Computed values

formula & space group & method & volume [Å³/atom] \\
\hline
NaC2O2 & C2/m & r2SCAN & 12 \\